Simulation summary

Formula & Space group & Functional & Density of states within about 0.2 eV of the Fermi level [states/eV per atom] \\
\hline
Ta$_4$SnC$_2$As & #187 & rev-vdW-DF2 & 0.414 \\